Computed values

formula  symmetry  case  functional  remark  electron effective mass [m_e]  experimental value
ScTaO4 (scandium tantalate)  No. 115  -  LDA  doubtful  0.62  -
CO8Si2Sn  No. 5  (001) biaxial strain, ε∥ = -2.25%, ε⊥ = 0  SCAN  -  0.64  -
As2Se3 (arsenic triselenide)  No. 12  ε_[001] = +1%, uniaxial  PBE+D3(BJ)  -  0.21  unstrained As2Se3 (phase not stated): electron mass 0.36 m_e
AlGaO3  No. 146  (0001) biaxial strain, ε∥ = +3%, ε⊥ = 0  PBE+D3  -  0.30  -
Hf2S6Zr  No. 164  -  LDA  -  0.56  -
ordered Ga0.125Al0.875N  No. 156  -  LAK  -  0.36  -
Li2NbO6V  No. 146  in the unit cell of Li2TaNbO6  PBE  doubtful  1.94  -
ordered In0.125Ga0.875S  No. 156  -  PBE+D3(BJ)  -  0.19  -